DFT results

crystal	symmetry	method	Co–Zn nearest-neighbor distance [Å]	Co–Sn nearest-neighbor distance [Å]
CoZnSn	P21/m	r2SCAN meta-GGA	2.54	2.58